{"compound": "LiUN2 (001)", "space_group": "I41/amd, No. 141", "system": "8.3 Å film", "method": "PBEsol", "⟨dNN⟩ [Å]": 2.181, "slab thickness between the outermost nuclei [Å]": 5.572, "separation of the closest pair of atoms [Å]": 2.164}